Computed values

Compound & Space group & Case & Method & Remark & Result \\
\hline
BiSb$_3$SeTe$_5$ & Cm, monoclinic & 2D form, 1L & r2SCAN+D4 & doubtful & electron affinity 4.17 eV \\
SrNbIr & P4/nmm, tetragonal & (100) surface, t$_{film}$ = 9.1 Å & HSE06 & - & density of states within about 0.2 eV of the Fermi level 0.818 states/eV per atom \\
Y$_5$Te & P4/mmm, tetragonal & point defect Br$_{\mathrm{Te}}$, on 1 of 4 sublattice sites & PET-OMAD-S (machine-learned potential) & - & substitution energy 0.28 eV \\
HfTiNbSn & - & (110) film, about 12 Å thick & r2SCAN & - & computed band gap 0.00 eV \\
CsLaSTe & R3m, rhombohedral & (11$\bar{2}$0) surface, t$_{film}$ = 11.2 Å & optB88-vdW & doubtful: it includes the strain energy of another functional's geometry & surface energy 0.58 J/m² \\
cubic RbCdF$_3$ & Pm$\bar{3}$m, cubic & point defect In$_{\mathrm{Cd}}$, on 1 of 7 sublattice sites & SCAN & - & computed widest gap near the Fermi level 3.550 eV; computed gap between filled and empty levels 0.000 eV \\
Cu$_2$C$_2$N$_2$TeS & Pm, monoclinic & - & r2SCAN & - & hole mass (harmonic mean over directions) 0.465 m_e \\
Ba$_2$Pt$_2$Al & R$\bar{3}$m, rhombohedral & - & SCAN+rVV10 & doubtful: it includes the strain energy of another functional's geometry & energy of formation -0.93 eV per atom \\
BaCaZn$_2$Ga$_2$ & P$\bar{3}$m1, trigonal & - & r2SCAN-L & - & density of states within about 0.4 eV of the Fermi level 0.487 states/eV per atom \\
Hf4AlC3 & P63/mmc & N substituting for C (site 1 of 2), 16.7% N & LDA & - & density of states within about 0.4 eV of the Fermi level 0.295 states/eV per atom \\
Sr2MnTeO6 & I4/m & (100) surface, 5.6 Å film & PBEsol+DMFT & not the ground state & largest lasting moment of a d shell in the paramagnet 2.959 μB; largest instantaneous moment of a d shell 3.172 μB \\
zinc-blende InSb & F-43m & W substituting for In, 1 in 16 & optB88-vdW & doubtful: the moment doesn't fit the electron count, so bands are partly filled on this k-mesh & net spin moment of the cell 1.252 μB; largest spin moment on one atom 0.809 μB \\
CoNi$_2$Sn$_4$ & R$\bar{3}$m, rhombohedral & - & revTPSS & - & density of states within about 0.4 eV of the Fermi level 0.556 states/eV per atom \\
NbNiSi & Pnma, orthorhombic & (100) surface, t$_{film}$ = 9.3 Å & BEEF-vdW & - & work function 3.53 eV \\
Ni$_5$GeAs$_2$ & Immm, orthorhombic & (001) surface, t$_{film}$ = 11.2 Å & HSE06 & doubtful: it includes the strain energy of another functional's geometry & surface energy 1.22 J/m² \\
ZrS & P4/nmm & W substituting for Zr, 25% W & TPSS & doubtful: the average over energy may be far from the value at the Fermi level itself, and can even change the other way & density of states within about 0.4 eV of the Fermi level 0.645 states/eV per atom \\
LaMn4Al8 & C2/m & Zn substituting for Al (10-fold site), 1 in 16 & LDA & not the ground state; doubtful: it includes the strain energy of another functional's geometry & substitution energy 0.58 eV \\
Ti$_2$TaNbAl$_{10}$Hg$_2$ & P4mm, tetragonal & middle one of the dopant pairs & r2SCAN+rVV10 & doubtful: it includes the strain energy of another functional's geometry & interaction energy of the pair (negative for attraction) -0.658 eV \\
Ti5Pt & P2/m & - & PBEsol & - & bulk modulus 143 GPa \\
TiNb$_4$C$_4$ & I4/m, tetragonal & (001) surface, t$_{film}$ = 6.7 Å & HSE12s & - & work function 3.46 eV \\
ordered In$_{0.2}$Ga$_{0.2}$Al$_{0.6}$As & Cm, monoclinic & - & r2SCAN & - & mean electron mass 0.10 electron masses \\
Ag2Al & C2/c & (110) surface, 8.2 Å film & PBEsol & doubtful: this method may have relaxed the cell to another structure than the given one & density of states within about 0.2 eV of the Fermi level 0.266 states/eV per atom \\
NbVMo$_2$Pt$_8$ & Fmmm, orthorhombic & - & r2SCAN & - & density of states within about 0.4 eV of the Fermi level 0.602 states/eV per atom; energy of mixing from NbMoPt4 and VMoPt4 in the Pmmm structure -1.545 meV/atom \\
CaFe$_2$SiP & I4mm, tetragonal & neutral point defect Si$_{\mathrm{Fe}}$, simulation box of 25 atoms & PBEsol+DMFT & - & largest lasting moment of a d shell in the paramagnet 0.362 μB; largest instantaneous moment of a d shell 1.702 μB \\